DFT-HSE06 gives the point defect I(S) (next to 3 Nb) in NbMoS2Se2 [Imm2] (25% I) a density of states within about 0.4 eV of the Fermi level of 0.210 states/eV per atom. r2SCAN+rVV10 predicts that the point defect Au(Al) (site 2 of 2) in D022 vanadium trialuminide [I4/mmm] (1 in 27) has a density of states within about 0.4 eV of the Fermi level of 0.348 states/eV per atom.